DFT results

compound; symmetry; case; functional; remark; highest zone-center phonon frequency [cm-1]
Ga2ZnGeN4; Pm, monoclinic; fixed ZnAl2GeN4 cell; r2SCAN; without LO-TO splitting; 823